DFT results

* clean Pd(111), O atom (in CO; bonded to C) of reacted Mo(CO)6 (split into C5MoO5 (on Pd) and CO (on Pd)), surface concentration Γ = 0.95 nm⁻²: r2SCAN+rVV10 (remark: other products may be lower) bond length d(O-C) 1.17 Å, height h above the top non-H atom of the adsorbate-free slab 2.6 Å
* bare C54-TiSi2(001), O atom (in C6MoO5; bonded to C; one of 4 alike) of reacted Mo(CO)6 (split into C6MoO5 (on Si and Ti) and O (on Si and Ti)), coverage 0.64 per nm²: r2SCAN+rVV10 (remark: the thin slab distorts; the surface is metastable, as it has a lower form; other products may be lower) bond length d(O-C) 1.15 Å, height h above the top non-H atom of the adsorbate-free slab 3.2 Å
* clean Cu(111), O atom (bonded to C and Si; one of 3 alike) of intact adsorbed (3-aminopropyl)triethoxysilane, surface concentration Γ = 0.67 nm⁻²: r2SCAN+rVV10 bond length d(O-C) 1.43 Å, bond length d(O-Si) 1.63 Å, height h above the top non-H atom of the adsorbate-free slab 4.4 Å
* bare Rh(111), O atom (in C5H7O2; bonded to C, and to 2 Rh of the surface) of the adsorbed product of the step Cu(acac)2 → Cu(acac)* + acac*, coverage 1.01 per nm²: r2SCAN+rVV10 (remark: the product may have lower forms) bond length d(O-C) 1.38 Å, minimum adsorbate–substrate bond length d(O–Rh) 2.11 Å, max. O-Rh bond length (adsorbate-substrate) 2.24 Å, height h above the top non-H atom of the adsorbate-free slab 1.7 Å